Calculated properties

r²SCAN+rVV10 predicts that C$_8$H$_{10}$KNO$_6$S (P-1, No. 2) has a bulk-to-shear modulus ratio of 2.54, a longitudinal wave speed c$_L$ of 4.04 km s⁻¹, a speed of sound (transverse waves) of 2.06 km s⁻¹, an average acoustic velocity of 2.30 km s⁻¹, a Debye temperature T$_D$ of 318 K and a theoretical minimum κ$_L$ of 0.98 W m-1 K-1.
r²SCAN+rVV10 predicts that antimony triselenide (P2$_1$/m, No. 11) has an elastic modulus c$_{46}$ of 13.9 GPa.
r²SCAN predicts that BaPdCuP$_2$ (I-4m2, No. 119) has a ρλ figure of merit along the worst transport axis of 20.7 ×10⁻¹⁶ Ω m².
r²SCAN predicts that Na2LiAlAs2 (Ibam) has a conduction-band effective mass along c of 0.39 m₀, an electron m* (∥ a) of 0.49 m₀ and an electron effective mass along the b axis of 0.70 m₀.
r²SCAN gives Ir$_3$In$_2$Sn$_2$ (C2/m, No. 12) an enthalpy of formation of -0.16 eV/atom.
r²SCAN gives MnGaSi (I4/mmm, No. 139) an average imaginary part of the interband relative permittivity (800–2500 nm) of 13.
r²SCAN+rVV10 predicts that C11H9ClCuN9 (P21/m) has an energy above the convex hull of 352 meV atom⁻¹, an energy of cohesion of 4.86 eV/atom and a D$_{calc}$ of 1.95 g/cm3.
r²SCAN shifted to the HSE06 gap gives K$_3$PaTa$_2$O$_9$ (P-3m1, No. 164) a direct absorption onset at α = 1 μm⁻¹ of 4.66 eV, a calculated onset energy in excess of the band gap E$_g$ of 0.32 eV, a direct absorption onset at α = 10 μm⁻¹ of 5.14 eV, an α$_{direct}$ at λ = 589 nm of 0.00 per μm and a limiting efficiency of a 0.5-micrometre-thick solar cell based on the direct absorption spectrum of 0.0 %.
r²SCAN predicts that Hf$_6$CoAs$_2$ (P-62m, No. 189) has a magnitude of C$_Q$(As) of 24.0 MHz and a highest nuclear quadrupole resonance frequency of arsenic of 12.0 MHz.
r²SCAN gives Ag$_3$SbF$_{12}$ (P-1, No. 2) a magnetization M of 0.00 μB/atom.
r²SCAN gives CrRh$_3$S$_4$ (P-43m, No. 215) an average volume of chromium atoms by Bader partitioning of 9.2 Å³, an average volume of rhodium atoms by Bader partitioning of 19.2 Å³ and an average volume of sulfur atoms by Bader partitioning of 23.4 Å³.
r²SCAN predicts that Ca$_4$Zn (P-42$_1$c, No. 114) has a R at λ = 450 nm of 64 %, a R at λ = 550 nm of 71 %, a R at λ = 633 nm of 75 % and a R at λ = 650 nm of 76 %.
r²SCAN predicts that Mg4Zn (I4/m) has an elastic modulus c$_{11}$ of 64.5 GPa, an elastic modulus c$_{12}$ of 21.5 GPa, an elastic modulus c$_{13}$ of 44.2 GPa, an elastic modulus c$_{33}$ of 42.4 GPa, an elastic modulus c$_{44}$ of 31.6 GPa and an elastic modulus c$_{66}$ of 19.3 GPa.
HSE06 gives FeTa$_3$(PO$_4$)$_6$ (R3, No. 146) a largest sphere-integrated Fe moment magnitude of 4.14 μB.
HSE06 gives Ba$_3$Ir$_2$H$_{12}$ (P-3m1, No. 164) a calculated minimum direct band gap of 4.49 eV, a calculated E$_g$ (with SOC) of 4.09 eV and a calculated direct band gap with SOC of 4.15 eV.
r²SCAN predicts that CaRh$_2$P$_2$ (P-3m1, No. 164) has a ρλ figure of merit along the worst transport axis of 20.8 ×10⁻¹⁶ Ω m².
r²SCAN predicts that Ba4Ag5Au2 (P2/m) has a DOS at the Fermi level (SOC included) of 0.25 per eV per atom.
r²SCAN shifted to the HSE06 gap predicts that Na$_2$Li$_2$OsO$_6$ (P-31m, No. 162) has a refractive index in the long-wavelength limit of 2.43, a high-frequency dielectric constant ε$_∞$ of 5.89, a refractive index at a wavelength of 589 nm of 2.78, a long-wavelength birefringence of 0.141, a birefringence Δn at 589 nm of 0.254 and a direct absorption onset at α = 1 μm⁻¹ of 2.67 eV.
HSE06 predicts that Ba3Y2ReO9 (P-3m1) has a calculated minimum direct band gap of 1.39 eV.
r²SCAN gives Sc$_4$RuRh$_2$Sn (R-3m, No. 166) an average imaginary part of the interband relative permittivity (800–2500 nm) of 42.
r²SCAN+rVV10 predicts that SrPbBr4 (C2/m) has a m$_e$* of 0.64 m₀.
r²SCAN predicts that SrBi4Si3O13 (P63) has an electronic band gap at the r2SCAN level without SOC of 4.13 eV.
r²SCAN+rVV10 gives C$_6$H$_4$Ag$_2$N$_2$O$_5$ (P2$_1$/c, No. 14) a m$_h$* along b of 2.8 m₀, an effective mass of holes at an angle of 2° to [101] of 5.1 m₀ and an effective mass of holes at an angle of 4° to [10−1] of 49 m₀.
r²SCAN gives NiAuS2 (R-3m) a CIELAB lightness L* of 68, an a* of -2, a b* coordinate in CIELAB colour space of 2 and a colour coordinate C* (CIELAB) of 3.